Simulation summary

compound & space group & system & theory & remark & result \\
\hline
amorphous In-Ga-Zn oxide (In:Ga:Zn = 5:1:3) & - & Zn atom (bonded to 4 O; 2.54 Å from the defect) at interstitial H (charge -1; as a hydroxyl; nearest metals Zn at 2.5 Å, Zn at 2.8 Å, In at 2.8 Å, In at 2.8 Å and Zn at 2.8 Å) & HSE06 on r²SCAN geometries & such values missed their lab check; a learned potential made the glass; it may ionize in a larger cell; metals trap two of the electrons, and in HSE06 such forms are almost never as stable as charge +1; includes a lasting rearrangement of the glass & quadrupole coupling C_Q of ⁶⁷Zn 26.8 MHz \\
shorted MIM structure with iridium-terminated IrAl(001) plates and a (001)-oriented P4mm PbZr0.5Ti0.5O3 insulator & - & 16 cation planes thick, ending in (Zr,Ti)O2 below and PbO above, ordered alloy, CsCl-type IrAl strained to fit the film, abrupt single-domain model & r²SCAN+rVV10 & not checked against measurements & lower principal strain of the electrode to fit the film (positive if tensile) -5.7 %; higher principal strain of the electrode to fit the film (positive if tensile) -5.7 % \\
amorphous In-Ga-Zn oxide (In:Ga:Zn = 2:1:3) & - & nearest metal to an H on metal at an O vacancy holding two H (charge +2) & HSE06 on r²SCAN geometries & such values missed their lab check, which had only other elements; a learned potential made the glass; some sites include a lasting rearrangement of the glass & size of the quadrupole coupling C_Q of ¹¹⁵In (mean over 4 sites where that is In) 313 MHz; size of the quadrupole coupling C_Q of ¹¹⁵In (lowest of 4 sites where that is In) 208 MHz; size of the quadrupole coupling C_Q of ¹¹⁵In (highest of 4 sites where that is In) 469 MHz; scatter (1σ) of the size of the quadrupole coupling C_Q of ¹¹⁵In (over 4 sites where that is In) 111 MHz \\
reaction Ir(EtCp)(chd)* + O* → Ir(EtCp)* + cyclo[CH(O)CHCH2CH2CHCH]* on Ir(211) precovered with 7.7 O per nm² & - & 1.82 nm² cell, chd: 1,3-cyclohexadiene & r²SCAN+rVV10//rev-vdW-DF2 & the same calculation in rev-vdW-DF2 missed its lab check on clean surfaces' barriers; an adsorbate's ring lies on the surface, and has nearly left its metal; the barrier may be too high, as the path starts above the reactants' lowest state; the path may rise further; only an estimate, as no saddle converged; further bonds break past the saddle & activation barrier from the separately adsorbed reactants 3.83 eV \\
bixbyite indium oxide & Ia-3 & P(O) defect, charge +2, spin 1/2, about C1 symmetry, nucleus: In with 4 O at 2.07 to 2.17 Å and 1 P at 2.36 Å, 2.36 Å from the atom with the most spin & DD-PBE0 on HSE06 geometries & this charge is never the stable one; the isotropic part lacks core polarization & isotropic ¹¹⁵In hyperfine coupling a -93.7 MHz; axial ¹¹⁵In hyperfine coupling b (A∥ = a + 2b) 4.79 MHz \\
Al7InN8 & Cm & Li(In) defect, an ordered alloy & HSE06 hybrid DFT & - & zero phonon line (electron capture at charge -1) 2.76 eV; relaxation energy (electron capture at charge -1) 0.82 eV; mean phonon energy (electron capture at charge -1) 73 meV; lower bound on the Huang Rhys factor (electron capture at charge -1) 11.2; classical barrier to nonradiative capture (electron capture at charge -1) 1.15 eV; emission peak if radiative (electron capture at charge -1) 1.94 eV \\
elementary step AlCl* → Al* + Cl* on the mixed Al/Rh-terminated RhAl(110) surface bearing 8.9 pre-adsorbed O per nm² & - & 1.01 nm² cell & r²SCAN+rVV10//rev-vdW-DF2 & the same calculation in rev-vdW-DF2 missed its lab check on clean surfaces' barriers; the saddle has no imaginary mode on a rigid slab; the surface itself rearranges; the layer rearranges into a higher form than its reference, and a lower one may exist; may include a further rebuilding of the surface & energy of the transition state less that on the clean surface, both relative to the gas -1.13 eV \\
monoclinic HfO2 & P21/c & Lu on Hf's site next to Nb on Hf's site, charge -1, spin 1/2, about C1 symmetry, nucleus: Nb with 7 O at 2.00 to 2.27 Å, part of the defect and with the most spin & HSE06 hybrid DFT & transition-metal guests' couplings missed their lab check; the orbital term is left out, and may be large & axial ⁹³Nb hyperfine coupling b (A∥ = a + 2b) 94.6 MHz \\
amorphous 1:2:1 indium-gallium-zinc oxide & - & O atom (bonded to 1 In, 2 Ga and 1 Zn at 1.93 to 2.30 Å), defect-free, quenched sample 7 & r²SCAN with semicore states & such values missed their lab check; a learned potential made the glass & quadrupole coupling C_Q of ¹⁷O 1.08 MHz \\
Ge4SeS3 & P-1 & Sb(Se) defect, an ordered alloy & HSE06 hybrid DFT & a charge may not be stable; not checked against measurements & transition level above valence band (+3/+1) 0.05 eV; transition level below conduction band (+3/+1) 1.59 eV \\
bare GaP(110) & - & etch step *GaBr + HBr(g) → *GaBr-Br + H (on 1 P), where Br is shared with Ga (HBr splitting its H-Br bond; once the site has reacted with 1 HBr), 1.25 nm² cell & r²SCAN+rVV10 & not checked against measurements; the product is barely a minimum & reaction energy (from the separated reactants to the product) -0.80 eV \\
the gas-phase protolysis Al(C2H5)3 + CH3C(O)OH → Al(CH3C(O)O)(C2H5)2 + C2H6 & - & - & CCSD(T)//ωB97X-D3(BJ) & - & reaction enthalpy at 298 K -235.0 kJ/mol \\
gaseous W(CO)2(PH3) & - & name: dicarbonyl(phosphine)tungsten & binary-encounter-Bethe (BEB) theory on G0W0 levels//ωB97X-D3(BJ) & not checked against measurements & electron-impact ionization rate coefficient (Maxwellian electrons, kT = 2 eV) 2e-15 m³/s; electron-impact ionization rate coefficient (Maxwellian electrons, kT = 3 eV) 9.7e-15 m³/s; electron-impact ionization rate coefficient (Maxwellian electrons, kT = 5 eV) 4.3e-14 m³/s; electron-impact ionization rate coefficient (Maxwellian electrons, kT = 10 eV) 1.7e-13 m³/s \\
gaseous ZnPh & - & name: phenylzinc & binary-encounter-Bethe (BEB) theory on G0W0 levels//ωB97X-D3(BJ) & this method missed its lab check & peak total electron-impact ionization cross section 17.5 Å² \\
amorphous 1:1:2 indium-gallium-zinc oxide & - & In atom (bonded to 5 O; 2.60 Å from the defect) at two interstitial H from a split H2 (charge 0; as one H on metal and a hydroxyl; the metals nearest to either H are Zn at 1.6 Å, Zn at 2.5 Å, In at 2.6 Å, In at 2.6 Å and In at 2.8 Å) & r2SCAN meta-GGA & not checked against measurements; a learned potential made the glass; with the core hole its sign may differ & initial-state In 1s binding-energy shift (relative to its element's mean in the defect-free film) 0.12 eV; initial-state In 1s binding-energy shift (relative to the same atom without the defect) 0.37 eV \\
amorphous Ga-Zn oxide (Ga:Zn = 1:1) & - & Ga atom (bonded to 4 O; 3.54 Å from the defect) at an O vacancy (charge 0; the missing O was bonded to 2 Ga and 1 Zn; nearest metals Ga at 1.4 Å, Zn at 1.9 Å, Ga at 2.0 Å, Ga at 3.3 Å and Ga at 3.4 Å) & LAK on r²SCAN geometries & such values missed their lab check; a learned potential made the glass & quadrupole coupling C_Q of ⁷¹Ga -9.8 MHz \\
copper dialuminide & I4/mcm & unsupported 1.1-nm-thick nanosheet with (100) faces, made, 11 atomic layers, both faces Al-terminated and cut 1.09 Å above the next Al layer, with 3.5 O atoms/nm² adsorbed in an ordered layer on the top face, 300 K, current along [010] & PBEsol on rescaled r²SCAN geometries & not checked against measurements; partly reconstructed from the ideal cut & ballistic conductance per width (Fermi level shifted by -0.2 eV) 7.62 G₀/nm; ballistic conductance per width (Fermi level shifted by -0.1 eV) 7.20 G₀/nm; ballistic conductance per width (Fermi level shifted by +0.1 eV) 7.32 G₀/nm; ballistic conductance per width (Fermi level shifted by +0.2 eV) 7.75 G₀/nm \\
180°-rotated stack of monolayer MgCl2 on monolayer GaS sliding from AbbA BaC registry to AbbA CbA registry & - & sites lettered from the bottom, anions in capitals, strained to a common lattice & rev-vdW-DF2 & not checked against measurements; this method probably binds layers somewhat too strongly & interlayer binding energy (in AbbA CbA stacking) 13.60 meV/Å²; sliding barrier (out of AbbA CbA stacking) 10.71 meV per unit cell; sliding barrier per area (out of AbbA CbA stacking) 0.948 meV/Å²; sliding barrier (out of AbbA BaC stacking) 10.16 meV per unit cell \\
reaction ScCp2Cl* → Sc(cyclo[CCHCHCHCH])CpCl* + H* on Al/Sc-terminated Al3Sc(111) precovered with 10.3 Sc per nm² & - & 2.03 nm² cell & rev-vdW-DF2 & this method missed its lab check on clean surfaces' barriers; the program warned about an electronic state; an adsorbed state may be short-lived; it may split as it lands; the surface itself rearranges & activation barrier from the adsorbed reactant 0.13 eV \\
cubic gallium arsenide & - & (Sn(Ga) + S(As)) complex, in its lowest form at each charge & DD-r²SCAN & - & relaxation volume (charge 0) 11.7 Å³; slope of the formation energy with tensile biaxial strain in the (001) plane (charge 0) -63 meV/%; slope of the formation energy with tensile strain under uniaxial stress along [110] (charge 0, minimum over orientations) -73 meV/%; slope of the formation energy with tensile strain under uniaxial stress along [110] (charge 0, maximum over orientations) 11 meV/% \\
C on Si's site near the interface of nitrided SiO2 on the polar faces of 4H-SiC & - & 1.1 Å into the 4H-SiC from interface 2, the C face, (000-1), of 4H-SiC against nitrided SiO2, at a site bonded to 2 C + 2 N & HSE06 hybrid DFT & one site in one model & net spin moment (charge state -3) 1 μB; length of the C atom's shortest bond, to C (charge state -3) 1.303 Å; intrinsic atomic orbital (IAO) charge of the C atom (charge state -3) -0.01 e; largest Hirshfeld spin of one atom, on C (charge state -3) 0.37 μB \\
an extra Co atom in amorphous Y2Si2O7 & - & charge 0, mean over cells & r2SCAN meta-GGA & a learned potential made the glass & Bader charge of Co (at the start of migration) 0.20 e; net spin moment (at the start of migration) 1 μB; distance from Co to its nearest atom (at the start of migration) 1.88 Å; strain energy of the glass (at the start of migration) 3.65 eV \\
CH3OH* decomposition to CH3O* and H* on the (211) face of rhodium carrying 1.7 acetylacetonate groups per square nanometer & - & 1.78 nm² cell, acac: acetylacetonate & harmonic transition-state theory on optB88-vdW//rev-vdW-DF2 & the same calculation in rev-vdW-DF2 missed its lab check on clean surfaces' barriers; the barrier may be too high, as the path starts above the reactants' lowest state; any barrier to entering the layer is left out & log10 of the reaction probability per collision from the gas (300 °C, if the layer doesn't block it) -0.3 \\
α-cristobalite SiO2(101) surface with a single-silanol density of 4.9 nm⁻² & - & reaction O-SiMe(OMe)2* + O3 → O-Si(OMe)2(OOOMe)* (oxidant's insertion; following O-H* + SiMe(OMe)3 → O-SiMe(OMe)2* + MeOH; the grafted Si is bonded to one O of the surface), 1.63 nm² cell & HSE06-D3(BJ)//r²SCAN+rVV10 & not checked against measurements; a spin crossing wasn't calculated; one determinant describes ozone poorly; other bonds change too & activation barrier (from the adsorbed state) 1.32 eV; transition-state energy (relative to the separated reactants) 1.10 eV; reverse barrier 3.84 eV; overall barrier (largest rise from any state to a later one) 1.32 eV \\